Calculated properties

[r²SCAN] SrZn2O3 [Immm]: lattice thermal conductivity along a at 300 K by the Boltzmann equation in r2SCAN = 4.52 W/(m K), lattice thermal conductivity along b at 300 K by the Boltzmann equation in r2SCAN = 4.95 W/(m K), lattice thermal conductivity along c at 300 K by the Boltzmann equation in r2SCAN = 4.09 W/(m K), free path beyond which half of the heat is carried at 300 K by the Boltzmann equation in r2SCAN = 15.3 nm, mean lattice thermal conductivity with one isotope of each element at 300 K by the Boltzmann equation in r2SCAN = 4.55 W/(m K), share of the heat-carrying phonons' scattering that is by four-phonon collisions at 300 K by the Boltzmann equation in r2SCAN = 11.0 %
[r²SCAN] lanthanum molybdenum oxide (La2Mo3O12) [C2/c, No. 15]: net moment = 0.0 μB per atom
[optB86b-vdW] ZnSb2F8 [P21/c, No. 14]: volume = 14 Å³ per atom
[HSE] Ho2O2S [P-3m1, No. 164]: lattice thermal conductivity along a at 300 K by the Boltzmann equation in HSE06 = 16.52 W/(m K), lattice thermal conductivity along b at 300 K by the Boltzmann equation in HSE06 = 16.52 W/(m K), lattice thermal conductivity along c at 300 K by the Boltzmann equation in HSE06 = 10.92 W/(m K), free path beyond which half of the heat is carried at 300 K by the Boltzmann equation in HSE06 = 54.0 nm, mean lattice thermal conductivity with one isotope of each element at 300 K by the Boltzmann equation in HSE06 = 14.69 W/(m K), share of the heat-carrying phonons' scattering that is by four-phonon collisions at 300 K by the Boltzmann equation in HSE06 = 4.3 %
[r²SCAN] molybdenum iron boride (Mo4FeB3) [I4/mcm, No. 140]: bulk modulus = 297 GPa
[r²SCAN] antiperovskite Nd3PbN [Pm-3m], (211) surface: surface energy = 1.0 J/m²
[r²SCAN] hexagonal Ta5Si3 [P63/mcm, No. 193]: density = 12.92 g/cm³, energy above competing phases = 122 meV/atom, cohesive energy = 7.23 eV/atom, states at Fermi level = 0.64 per eV per atom [expt.: density = 13060 kg/m³ (hexagonal)]
[r2SCAN+rVV10] ScInSe3 [Cmc21]: energy of formation = -1.3 eV per atom
[PBEsol, quasi-harmonic to first order] antifluorite Mg2Si: mean linear thermal expansion at 300 K by PBEsol = 14.5 10⁻⁶/K, mean linear thermal expansion from 300 to 1000 K by PBEsol = 15.6 10⁻⁶/K, mean Grüneisen parameter at 300 K by PBEsol = 1.34, thermal pressure coefficient at 300 K by PBEsol = 2.37 MPa/K [expt.: linear thermal expansion coefficient = 14.8 10⁻⁶/K (CaF2 type), Grüneisen parameter = 1.32 (high-temperature value, thermal expansion)]
[r²SCAN] barium sulfide (Ba2S) [P4/nmm, No. 129], (1 1 0)-oriented surface: surface energy = 0.3 J/m²
[r²SCAN] zirconium manganese silicide (Zr3Mn4Si4) [Immm, No. 71]: density = 5.87 g/cm³, energy above competing phases = 33 meV/atom, cohesive energy = 5.09 eV/atom, states at Fermi level = 0.40 per eV per atom
[r²SCAN] strontium cadmium zinc sulfide (SrCdZn2S4) [I-42m, No. 121]: lattice thermal conductivity in its best direction at 300 K by the Boltzmann equation in r2SCAN = 2.42 W/(m K)
[Boltzmann equation in the hybrid HSE06, with Mg's mass set to 87.6] magnesium titanium oxide (Mg6TiO8) [Fm-3m, No. 225], temperature: 600, mass of: Mg, mass: 87.6: share of the lattice thermal conductivity that is tunnelling between modes at 600 K by the Boltzmann equation in HSE06, with one element's mass changed = 16.72 %, share of the heat-carrying phonons' scattering that is by four-phonon collisions at 600 K by the Boltzmann equation in HSE06, with one element's mass changed = 12.0 %, free path beyond which half of the heat is carried at 600 K by the Boltzmann equation in HSE06, with one element's mass changed = 22.6 nm, lattice thermal conductivity along a at 600 K by the Boltzmann equation in HSE06, with one element's mass changed = 3.97 W/(m K), lattice thermal conductivity along b at 600 K by the Boltzmann equation in HSE06, with one element's mass changed = 3.97 W/(m K), lattice thermal conductivity along c at 600 K by the Boltzmann equation in HSE06, with one element's mass changed = 3.97 W/(m K)
[r²SCAN] Cu2ZnGeTeS3 [P1, No. 1]: bulk modulus = 73 GPa
[r2SCAN+rVV10] WC-type ZrTe: net moment = 0.0 μB per atom
[r²SCAN] intermetallic MgAu3 [P63/mmc, No. 194]: spin polarisation of the current, negative for the minority spin = 0.00 %, lowest plasma frequency of any direction = 6.90 eV, highest plasma frequency of any direction = 8.10 eV, resistivity times mean free path = 11.0 10⁻¹⁶ Ω m², resistivity times mean free path, along the best axis = 9.5 10⁻¹⁶ Ω m², resistivity times mean free path, along the worst axis = 12.0 10⁻¹⁶ Ω m²
[r²SCAN] calcium rhodium boride (Ca3Rh7B2) [R-3m, No. 166], (01-15)-oriented surface: surface energy = 1.6 J/m²
[GGA-PBEsol] stannite-type CuZn2InSe4, temperature: 300: lattice thermal conductivity in its best direction at 300 K by the Boltzmann equation in PBEsol = 9.31 W/(m K), mean lattice thermal conductivity with one isotope of each element at 300 K by the Boltzmann equation in PBEsol = 9.40 W/(m K), share of the heat-carrying phonons' scattering that is by four-phonon collisions at 300 K by the Boltzmann equation in PBEsol = 16.2 %, free path beyond which half of the heat is carried at 300 K by the Boltzmann equation in PBEsol = 153.6 nm, lattice thermal conductivity along a at 300 K by the Boltzmann equation in PBEsol = 9.31 W/(m K), lattice thermal conductivity along b at 300 K by the Boltzmann equation in PBEsol = 9.31 W/(m K)
[r²SCAN] rubidium zinc gold sulfide (RbZnAuS2) [Cccm, No. 66]: bulk modulus = 27 GPa
[Meep, on r2SCAN] 9R Li: wire-grid extinction ratio at 193 nm = -15.0 dB, wire-grid transmittance at 193 nm = 2 %
[r²SCAN] strontium zirconium nitride (SrZr3N4) [R-3m, No. 166]: net moment = 0.0 μB per atom
[r²SCAN] rhodium arsenide (RhAs2) [P21/c, No. 14]: volume = 17 Å³ per atom
[the Boltzmann equation for a metal (r2SCAN, scaled by Ziman's formula, with PBEsol's spin-orbit correction)] intermetallic Ti2MoPb [P4/mmm, No. 123]: phonon-limited resistivity at 77 K by Ziman's formula = 5.65 μΩ cm
[r2SCAN+rVV10] La3AsO(3 1 0) surface [Pm-3m, No. 221]: surface energy = 0.8 J/m²
[r²SCAN] intermetallic PdTl2 [I4/mcm, No. 140]: density = 12.65 g/cm³, energy above competing phases = 5 meV/atom, cohesive energy = 2.92 eV/atom, states at Fermi level = 0.40 per eV per atom
[HSE] terbium silver oxide (TbAgO2) [R-3m, No. 166]: lattice thermal conductivity in its best direction at 300 K by the Boltzmann equation in HSE06 = 22.12 W/(m K), rise in the lattice thermal conductivity in HSE06 at 300 K with one isotope of each element = 0.8 %
[GGA-PBEsol] intermetallic Sc3Mo4 [I4/mmm, No. 139]: density = 6.80 g/cm³, energy above competing phases = 14 meV/atom, states at Fermi level = 0.92 per eV per atom
[r²SCAN] Ni2InGe [P21/m]: product of λ and the phonons' mean square energy = 98.3 meV², logarithmic mean energy of the phonons that couple in r2SCAN, with any correction for spin-orbit coupling = 13.9 meV
[r2SCAN+U+rVV10] MgMo2O4 [Fd-3m]: energy of formation = -2.3 eV per atom
[r²SCAN] NbW4 [R-3m]: net moment = 0.0 μB per atom
[HSE] gadolinium titanium tantalum oxide (GdTiTaO6) [P312, No. 149] (remark: without LO-TO splitting): top optical phonon = 771 cm⁻¹
[HSE] Cu3VTe3Se [R3m, No. 160]: volume = 26 Å³ per atom